TiSi2 (Strukturbericht C54), (113) twin boundary, B on Si site, substituting on the most compressed Si site, one solute atom per 0.72 nm², with a the shortest axis and c the longest
functional: r²SCAN
remark: not checked against measurements
impurity segregation energy with respect to a substitutional lattice site in bulk TiSi2 (negative if bound): -1.28 eV